- Ag2LiGaF6 (Fm-3m, No. 225): DFT-r2SCAN static dielectric constant κ 13